First-principles data

[r²SCAN] monoclinic HfO2 (P21/c), W migration by the interstitial mechanism, path: the lowest for long-range travel along one line, charge +2 (remark: a change of spin could lower the barrier; a rival form or path lies close; a doubtful electronic state; not checked against measurements): migration volume (positive if pressure raises the barrier) = 4.2 Å3, dE_m/dε for in-plane biaxial strain, (001) plane (ε > 0 in tension) = -198 meV/%, strain coefficient of the migration energy under uniaxial tension along [100] = -2 meV/%